crystal & space group & functional & rigidity modulus [GPa] & Young's modulus [GPa] \\
\hline
Co8Ga7Ge5 & P3m1 & r²SCAN & 77 & 200 \\
ReCaO4 & I41/a & r²SCAN & 36 & 94 \\
KRh3O6 & P63/m & r²SCAN & 22 & 59 \\
Heusler Pd2HfAl & Fm-3m & r²SCAN & 22 & 62 \\